{"formula": "Ag replacing one Rh atom at a depth of 0.8 Å in Si-terminated RhSi(011) (MnP structure)", "case": "axes b < a < c", "xc": "rev-vdW-DF2", "height of Ag above the clean surface's top atoms [Å]": -0.34, "displacement of Ag from the lattice site [Å]": 0.46, "distance from Ag to the nearest Si [Å]": 2.49, "distance from Ag to the nearest Rh [Å]": 2.80, "Bader charge of Ag [e]": -0.20, "largest displacement of a host atom [Å]": 0.23}
{"formula": "AlMeCl2 adsorbed on α-quartz SiO2(0001) with 9.7 geminal silanols per nm²", "case": "coverage 0.70 per nm², intact", "xc": "r2SCAN+rVV10", "deformation energy of the surface [eV]": 0.52, "deformation energy of the adsorbate [eV]": 0.35, "interaction energy of the deformed adsorbate and surface [eV]": -2.40, "nonlocal dispersion term of the adsorption energy [eV]": -0.29}
{"formula": "SiO2/GaN (polar faces)", "case": "Ga atom (bonded to 4 N at 1.94 to 1.97 Å; 4.9 Å from the defect's centre; 5.9 Å into the GaN from the interface at the Ga face (0001) of GaN) at interstitial H (charge -1; 5.2 Å into the GaN from the interface at the Ga face (0001) of GaN) in a stack", "xc": "PBEsol ΔSCF on HSE06 geometries", "remark": "atoms' shifts narrowly missed their lab check; one small model of the interface", "core-level Ga 2p binding-energy shift (relative to the mean line inside the GaN without the defect) [eV]": -0.29, "initial-state part of the Ga 2p shift (relative to the mean line inside the GaN without the defect) [eV]": -0.30, "final-state (screening) part of the Ga 2p shift (relative to the mean line inside the GaN without the defect) [eV]": 0.01}
{"formula": "bilayer-stepped 4H-SiC(0001), otherwise H-saturated", "case": "reaction SiH2(g) → SiH2* (addition to dangling bonds; the Si atom bridges the two sites) at an atom of a step's edge and the lower terrace's nearest (bare C and bare Si), 2.62 nm² cell", "xc": "HSE06-D3(BJ)//r2SCAN+rVV10", "remark": "not checked against measurements; a structure isn't fully relaxed", "reaction energy (from the separated reactants to the product) [eV]": -5.68}
{"formula": "rhodium cluster (n = 5) on a bare RuAl(110) substrate", "case": "lowest flat-lying form", "xc": "DFT (PBEsol)", "shortest Rh-Rh distance within the cluster [Å]": 2.54, "shortest distance to a surface Al atom [Å]": 2.40, "net Bader charge on the cluster [e]": -3.02, "net Hirshfeld spin moment on the cluster [μB]": 0.0, "adhesion energy against the free cluster frozen in this shape (positive if bound) [eV]": 18.88}
{"formula": "Nd/F co-substituted anatase TiO2 with 1 Nd on the Ti sublattice and 1 F on the O sublattice per 8 f.u.", "case": "lowest arrangement found, stress-free, space group Cm, the ideal anatase cell's axes a ≤ b, single domain at 0 K and fixed strain", "xc": "r2SCAN+rVV10 with PBEsol's Born charges and ε∞", "remark": "this method missed its lab check; the cell is polar, so this may be a frozen ferroelectric's response; its symmetry isn't settled", "permittivity between fields of ±1 MV/cm (along b)": 104, "polarization induced by 1 MV/cm (along b) [μC/cm²]": 9.12, "energy density stored at 1 MV/cm (along b) [J/cm³]": 3.69}
{"formula": "a-SiOₓ (x = 1.5, Si44O66 model)", "case": "reaction Si-Si + HF → Si-F + H-Si of one molecule with one Si-Si bond, mean over 3 typical bonds", "xc": "rev-vdW-DF2 on r2SCAN+rVV10 geometries", "remark": "barely checked against measurements; the glass is a bond-switching model; probably about 0.2 eV too low, to judge by coupled cluster on molecules; at some sites a higher saddle may lie on the way", "transition-state energy (relative to the free gas and the empty glass) [eV]": 1.21, "activation barrier (from the molecule's lowest state beside the bond) [eV]": 1.19}
{"formula": "the gas-phase ion-pair formation e⁻ + RuCpCl → RuCp⁺ + Cl⁻ + e⁻", "xc": "r2SCAN-D4//ωB97X-D3(BJ)", "remark": "not checked against measurements", "thermochemical threshold energy at 0 K [eV]": 7.25}
{"formula": "TaH2", "sg": "#225", "case": "r2SCAN structure", "xc": "r2SCAN + Boltzmann transport with a constant relaxation time", "remark": "this method missed its lab check on Hall coefficients for a constant mean free path", "ordinary weak-field Hall coefficient at 295 K (negative if electron-like) [×10⁻¹⁰ m³/C]": -1.63}
{"formula": "[Ru(C2H4N4)(OH)(H2O)4]²⁺ in aqueous solution", "case": "octahedral, doublet, ligand bound by 1 ring N, protonated at ring N; ligand, in any protonation state: 3-amino-1,2,4-triazole", "xc": "B3LYP-D4/C-PCM with no outer waters", "O-H bond length of the most positive H [Å]": 0.973, "zero-point energy [kJ/mol]": 510.5, "coordination number of Ru": 6}
{"formula": "bare NiSi (010) substrate (Pnma axes, b < a, c)", "case": "O atom (bonded to H and C, and to Si of the surface; donating an H bond to O) of intact adsorbed acetylacetone (enol), coverage 0.89 per nm²", "xc": "r2SCAN ΔSCF on r2SCAN+rVV10 geometries", "remark": "its lab check passed, but had no case like this; the thin slab distorts; the surface is metastable, as it has a lower form", "core-level O 1s binding energy (from the Fermi level, calibrated to one measured line) [eV]": 533.37}
{"formula": "one Zn atom on free-standing graphene with a 21.8° tilt boundary of pentagons and heptagons", "xc": "rev-vdW-DF2 on r2SCAN+rVV10 geometries", "remark": "not checked against measurements", "barrier to pass through the sheet from where it lands [eV]": 7.17}
{"formula": "tungstenite (WS2)", "sg": "#194", "case": "Ru_i", "xc": "HSE06 hybrid DFT", "remark": "a lower state may be missing; less sure for a partly filled d or f shell; this method missed its lab check", "transition level above valence band (0/-1) [eV]": 0.96, "transition level below conduction band (0/-1) [eV]": 0.63}
{"formula": "rutile TiO2 supercell (12 formula units) containing 1 oxygen vacancy and 1 Mg substituting for Ti", "case": "lowest arrangement found, stress-free, space group Pm", "xc": "r2SCAN+rVV10", "remark": "not checked against measurements", "mean bond length of Ti [Å]": 1.939, "shortest bond of Ti [Å]": 1.746, "effective coordination number of Ti": 5.6, "largest displacement of Ti from its ideal site [Å]": 0.38, "mean bond length of Mg [Å]": 1.981, "shortest bond of Mg [Å]": 1.944}
{"formula": "gas-phase ion-pair formation e⁻ + α-terpinene → C10H15⁺ (SMILES C[C](C)C1=CC=C(C)CC1) + H⁻ + e⁻", "case": "parent molecule: 1-isopropyl-4-methyl-1,3-cyclohexadiene", "xc": "B2GP-PLYP-D3(BJ)//ωB97X-D3(BJ)", "remark": "not checked against measurements", "thermochemical threshold energy at 0 K [eV]": 8.71}
{"formula": "a Ge dangling bond (backed by three Ge) near the interface of Al2O3 on Ge(001)", "case": "0.3 Å into the Ge from interface 1, the upper (001) face of Ge against Al2O3", "xc": "HSE06 hybrid DFT", "remark": "one site in one model", "net spin moment (charge state -1) [μB]": 0.00, "length of the Ge atom's shortest bond, to Ge (charge state -1) [Å]": 2.495, "intrinsic atomic orbital (IAO) charge of the Ge atom (charge state -1) [e]": 0.07}
{"formula": "the 180° domain wall on (010) in polar orthorhombic (Pca21) HfO2", "case": "with the tetragonal pattern reversed and the polar layers shifted by half a cell, at +1% biaxial strain across the polar axis", "xc": "DFT (PBEsol)", "remark": "not checked against measurements", "change in polarization across the wall (with oxygen staying in its cation tetrahedron) [μC/cm²]": 102.0}
{"formula": "SrTiO3 in the perovskite structure with 1 La and 1 Al substituting for Sr and Ti, respectively, per 4 f.u.", "case": "lowest arrangement found, (110) film at +2% biaxial strain, space group P1, pseudocubic axes a ≤ b", "xc": "PBEsol on r2SCAN+rVV10 geometries", "remark": "this method missed its lab check; for one orientation of the dopants", "optical permittivity along a": 5.68, "optical permittivity along b": 5.73, "optical permittivity along c": 5.72}
{"formula": "the gas-phase reaction AlBr3(NCMe) → AlBr3 + MeCN", "case": "NCMe: acetonitrile", "xc": "a collision-limit estimate on ωB97M(2)//PBE0-D3(BJ)", "remark": "not checked against measurements", "log10 of an upper bound on the high-pressure rate constant in s⁻¹ (200 °C)": 5.1, "log10 of an upper bound on the high-pressure rate constant in s⁻¹ (300 °C)": 7.3, "log10 of an upper bound on the high-pressure rate constant in s⁻¹ (400 °C)": 8.9}
{"formula": "reaction Zr(Cp)* → Zr(cyclo[CCHCHCHCH])* + H* on Si-terminated ZrSi2(021) (axes c < a < b)", "xc": "r2SCAN+rVV10//rev-vdW-DF2", "remark": "this method puts whole depositions too far uphill", "reaction energy (each species adsorbed separately) [eV]": 0.32}
{"formula": "third transition state in the aqueous cleavage of the Si-N bond of Si(NH2)3-NHCH3 (a cluster model of SiCN) by water (helped by H3PO4)", "case": "3 further explicit waters, etchant at 1 mol/L, associative path; at this point: Si-N breaks", "xc": "ωB97M-V/SMD//B3LYP-D4", "Si-N Wiberg bond order (bond to the leaving group)": 0.09, "intrinsic atomic orbital charge on the central Si [e]": 1.81, "intrinsic atomic orbital charge on the leaving N [e]": -0.70}
{"formula": "gas-phase reaction Al2(CH3)4Cl2 → 2 Al(CH3)2Cl", "xc": "r2SCAN-D4//PBE0-D3(BJ)", "remark": "not checked against measurements", "dissociation enthalpy at 298 K [kJ/mol]": 130.7}
{"formula": "V_O defect in amorphous In-Ga-Zn oxide, In/Ga/Zn = 4/1/1", "case": "174-atom sample no. 3", "xc": "r2SCAN + transition-state theory", "remark": "a learned potential made the glass; not checked against measurements", "log10 of the defect's diffusivity in cm²/s (at 100 °C, Fermi level at the conduction band minimum, with trapping at charge 0)": -17.9, "log10 of the defect's diffusivity in cm²/s (at 200 °C, Fermi level at the conduction band minimum, with trapping at charge 0)": -14.6, "log10 of the defect's diffusivity in cm²/s (at 300 °C, Fermi level at the conduction band minimum, with trapping at charge 0)": -12.5, "log10 of the defect's diffusivity in cm²/s (at 400 °C, Fermi level at the conduction band minimum, with trapping at charge 0)": -11.0}
{"formula": "amorphous In-Zn-O with In:Zn = 1:2", "case": "O atom (bonded to 2 In and 2 Zn; 3.63 Å from the defect) at an O vacancy holding two H (charge +2; as one H on metal and a hydroxyl; the missing O was bonded to 2 In and 2 Zn; nearest metals Zn at 1.9 Å, In at 2.0 Å, In at 2.3 Å, Zn at 3.0 Å and Zn at 3.5 Å)", "xc": "HSE06 on r2SCAN geometries", "remark": "such values missed their lab check; a learned potential made the glass", "quadrupole coupling C_Q of ¹⁷O [MHz]": 2.68}
{"formula": "gas-phase dissociation CH2FCH2⁺ (rearranged) → CH2F⁺ + CH2", "case": "parent molecule: 2-fluoroethyl radical", "xc": "ωB97M-V//ωB97X-D3(BJ)", "remark": "not checked against measurements", "dissociation energy at 0 K [eV]": 5.66}
{"formula": "hydroxylated bixbyite In2O3(111) surface with 3.4 bridging OH groups per nm²", "case": "O atom (in CH3O3S; bonded to S, and to In of the surface; one of 3 alike) of the adsorbed product of the step OH* + MeSO3H → O3SMe* + H2O, coverage 0.56 per nm²", "xc": "r2SCAN ΔSCF on r2SCAN+rVV10 geometries", "remark": "its lab check passed, but had no case like this; the product may have lower forms", "core-level O 1s binding energy (from the vacuum level of the adsorbate-free surface, calibrated to one measured line) [eV]": 536.85, "core-level O 1s binding-energy shift (relative to the substrate's own line) [eV]": 2.98, "initial-state part of the O 1s shift (relative to the substrate's own line) [eV]": 1.51, "final-state (screening) part of the O 1s shift (relative to the substrate's own line) [eV]": 1.47}
{"formula": "SiBCN glass (H atomic fraction 8%, model stoichiometry Si28B24N54C8H10)", "case": "reaction B-N + H2 → B-H + H-N of one molecule with one B-N bond, at one 1.46 Å bond picked as typical, with the attacked B bonded to 2 N and 1 C, and the leaving N to 2 B and 1 Si at angles of 113° and 137° to the bond", "xc": "rev-vdW-DF2 on r2SCAN+rVV10 geometries", "remark": "the same calculation in r2SCAN+rVV10 missed its lab check on reaction energies; the glass is a bond-switching model; this glass's gap and easiest reactions may be those of defects", "reaction energy (from the free gas and the empty glass, negative if favourable) [eV]": -0.08}
{"formula": "an isolated pair of neutral Mn and Y atoms", "case": "lowest electronic state found, relative to the separate atoms", "xc": "scalar-relativistic LDA", "remark": "not checked against measurements", "interaction energy (0.6 Å apart) [eV]": 897.8, "interaction energy (0.7 Å apart) [eV]": 521.2, "interaction energy (0.8 Å apart) [eV]": 294.5, "interaction energy (0.9 Å apart) [eV]": 168.6, "interaction energy (1 Å apart) [eV]": 98.49, "interaction energy (1.1 Å apart) [eV]": 57.91}
{"formula": "one Sn atom on defect-free freestanding single-layer 1T-SnS2", "xc": "rev-vdW-DF2 on r2SCAN+rVV10 geometries", "remark": "not checked against measurements; may not be converged; the highest hop lies on one face, not in the crossing", "barrier to pass through the sheet from where it lands [eV]": 1.77}
{"formula": "AlH(dmap) adsorbed on Cu(111)", "case": "dmap: 1-dimethylamino-2-propoxide", "xc": "optB88-vdW//rev-vdW-DF2", "remark": "the same calculation in rev-vdW-DF2 missed its lab check", "formation energy (against Al(s), CH4(g), H2O(g), NH3(g) and H2(g)) [eV]": 1.79}
{"formula": "wz-AlN:Sr,Si with 4.17% Sr and 4.17% Si as percentages of all cation sites", "case": "stress-free, one quasi-random Al44Sr2Si2N48 cell", "xc": "r2SCAN+rVV10", "volume per cation site [Å³]": 21.28, "c/a ratio": 1.604, "mean internal parameter u": 0.3818}
{"formula": "gaseous NbF2Cl2⁻", "case": "triplet, anion of: dichlorodifluoroniobium", "xc": "ωB97M-V//ωB97X-D3(BJ)", "remark": "the singlet is spin-contaminated, so the true gap may differ much; a ground state's spin is unsure", "electronic energy of the singlet relative to the triplet [eV]": 0.07}